{"formula": "clean Ru(0001)", "case": "trihydrido(trimethylamine)aluminium adsorbed on a full inhibitor layer of (dimethylamino)trimethylsilane (bound by SiMe3(NMe2) → SiC5H14N* + ½ H2; 1.9 per nm²), less one molecule per cell,, in-plane cell area 1.57 nm²", "xc": "r2SCAN+rVV10", "shortest aluminum–ruthenium distance, from the molecule to the surface [Å]": 2.40, "Δz of the precursor's Al from the undisturbed layer's top heavy atom, positive above it [Å]": -2.8, "Bader net charge of the adsorbate [e]": 0.80}